Calculated properties

According to DFT (r2SCAN), Be2 Ge1 Ta2 [P4/mbm, tetragonal] has a density of 11.60 g/cm3, an E_coh of 5.65 eV atom⁻¹ and a density of states at the Fermi level of 0.515 per eV per atom. According to PBEsol, from the optical spectrum, Cd1 P4 Sn5 [I4/m, tetragonal] (wavelength: 532, thickness: 10) has a Drude plasma energy ħω_p of 5.12 eV. According to hybrid DFT (HSE06), Er1 O3 Sc1 [R3̄, rhombohedral] (remark: 4f levels left out) has a calculated energy band gap of 6.34 eV. At the DFT (r2SCAN) level, Ac3 In1 N1 [Pm3̄m, cubic] shows an electrical resistivity of a square nanowire 8 nm wide at 300 K (r2SCAN) of 59.5 μΩ·cm.